First-principles data

Crystal, Space group, System, Theory, Remark, O 1s E_B(defective) − E_B(pristine) in the initial-state picture for an atom 3.0 Å from the defect centre [eV], O 1s E_B(defective) − E_B(pristine) in the initial-state picture for an atom 3.1 Å from the defect centre [eV], O 1s E_B(defective) − E_B(pristine) in the initial-state picture for an atom 3.4 Å from the defect centre [eV], O 1s E_B(defective) − E_B(pristine) in the initial-state picture for an atom 3.5 Å from the defect centre [eV], O 1s E_B(defective) − E_B(pristine) in the initial-state picture for an atom 3.7 Å from the defect centre [eV], O 1s E_B(defective) − E_B(pristine) in the initial-state picture for an atom 3.8 Å from the defect centre [eV]
monoclinic HfO2, #14, "Ba-on-Hf substitution next to an O vacancy, net charge 0, at the O lattice position having 3 Hf atoms 2.04 to 2.14 Å away", r2SCAN, such values missed their lab check, 0.10, 0.16, -0.54, -0.62, -0.01, 0.13